Simulation summary

Crystal & Space group & Case & Method & net spin moment [Bohr magnetons per atom] \\
\hline
Zr2WVO8 & Cmmm, #65 & - & LAK & 0.3 \\
Fe7Co4Ni3 & Pm, #6 & +2.25% shear strain between [001] and [010] & DFT-PBE & 1.9 \\